DFT results

La3Sc [Imm2], (100) surface, 3.6 Å film; r2SCAN (remark: doubtful: it includes the strain energy of another functional's geometry); surface energy: 0.88 J/m²
MnAu2(001) slab [I4/mmm, tetragonal], 8.7 Å film; PBE (remark: doubtful: it includes the strain energy of another functional's geometry); surface energy: 1.18 J/m²
InAl2P3(100) slab [Cmc21, orthorhombic], 6.0 Å film; PBE+D3(BJ) (remark: doubtful: it includes the strain energy of another functional's geometry); surface energy: 1.04 J/m²
lead(IV) sulfide(100) slab [I4/mcm, tetragonal], 9.1 Å film; PBEsol; surface energy: 0.43 J/m²
NbTi(100) slab [Cmmm, orthorhombic], 9.7 Å film; PBEsol; surface energy: 2.16 J/m²
D019 NbCo3(0001) slab, 4.1 Å film; PET-OMat-S (machine-learned potential); surface energy: 2.31 J/m²
Al2PSb(11-20) slab [R3m, rhombohedral], 8.3 Å film; MACE-MPA-0 (machine-learned potential); surface energy: 0.51 J/m²
niobium diarsenide(110) slab [I4/mmm, tetragonal], 12.0 Å film; PET-OMat-S (machine-learned potential); surface energy: 0.72 J/m²
HfRh3 [Pm-3m], (111) surface, 4.5 Å film; PBE; surface energy: 2.09 J/m²
MgLuYAl(110) slab [F-43m, cubic], 10.2 Å film; PBEsol; surface energy: 1.22 J/m²
NaAgO(110) slab [F-43m, cubic], 5.9 Å film; PBEsol; surface energy: 0.32 J/m²
CuAl3(010) slab [R-3m, rhombohedral], 7.0 Å film; PBEsol; surface energy: 1.16 J/m²